1. Mo₃Nb₄Ti₂ [P3̄m1]: r²SCAN volume-normalized absorption cross section of a small nanosphere in water (400–700 nm) 12 μm²/μm³, volume-normalized absorption cross section of a small nanosphere in water (700–1350 nm) 4.2 μm²/μm³
2. C₂PSbZr₄ [P6̄m2]: r²SCAN volume-normalized absorption cross section of a small nanosphere in water (400–700 nm) 17 μm²/μm³, volume-normalized absorption cross section of a small nanosphere in water (700–1350 nm) 4.7 μm²/μm³
3. ScNi6Si4 [P-6m2]: r²SCAN volume-normalized absorption cross section of a small nanosphere in water (400–700 nm) 15 μm²/μm³, volume-normalized absorption cross section of a small nanosphere in water (700–1350 nm) 6.4 μm²/μm³
4. InSb3 [P4/nmm]: r2SCAN+rVV10 volume-normalized absorption cross section of a small nanosphere in water (400–700 nm) 8.5 μm²/μm³, volume-normalized absorption cross section of a small nanosphere in water (700–1350 nm) 3.0 μm²/μm³